Computed values

HSE06 hybrid DFT run on monoclinic IrNaO8S2 (space group C2/m, #12) finished: calculated energy gap = 3.74 eV
r2SCAN meta-GGA run on hexagonal GeY2 (space group P-62m, #189) finished: formation enthalpy = -0.79 eV atom⁻¹
r2SCAN+rVV10 run on orthorhombic Br5KTh (space group Cmcm, #63) finished: cell volume per atom = 35.5 Å^3/atom
r2SCAN meta-GGA run on MgZr6Zn (space group Pm-3) finished: wavelength of the dip in reflectivity = 570 nm, reflectance at the dip = 60 %
r2SCAN+rVV10 run on triclinic C4H12N6O3 (space group P-1, #2) finished: elastic tensor component C24 = 4.6 GPa, elastic tensor component C25 = -0.5 GPa, elastic tensor component C26 = -0.4 GPa, elastic tensor component C34 = 0.0 GPa, elastic tensor component C35 = 4.1 GPa, elastic tensor component C36 = 1.4 GPa
r2SCAN meta-GGA run on monoclinic RuSc3Zr (space group C2/m, #12) finished: N(E_F) = 0.69 per eV per atom
r2SCAN meta-GGA run on tetragonal MoSnV2 (space group P4/mmm, #123) finished: J_s = 0.12 T, spin polarisation P(E_F) = 1 %
r2SCAN+U+rVV10 run on tetragonal AgCl4CoTl (space group I-4, #82) finished: first-neighbor distance r(Co–Cl) = 2.30 Å, first-neighbor distance r(Ag–Cl) = 2.57 Å, first-neighbor distance r(Tl–Cl) = 3.12 Å
HSE06 hybrid DFT run on Fe2(NH3)10OCl4·8NH3 (space group P-1) finished: magnitude of the largest Fe magnetic moment within atomic spheres = 3.78 Bohr magnetons
r2SCAN meta-GGA run on xanthoconite (Ag3AsS3) finished: Ag 4d orbital occupancy per atom = 9.8, silver 4d band centre (filled states only, valence band top at zero) = -3.38 eV, As 4s orbital occupancy per atom = 1.8, arsenic 4s band centre (filled states only, valence band top at zero) = -10.73 eV, As 4p orbital occupancy per atom = 2.8, S 3p orbital occupancy per atom = 4.7
r2SCAN+U+rVV10 run on Cu5PtCl12 (space group C2/m) finished: J_s = 0.093 T
r2SCAN meta-GGA run on orthorhombic Pd2PtSi (space group Fmmm, #69) finished: D(E_F) with spin-orbit interaction = 0.19 per eV per atom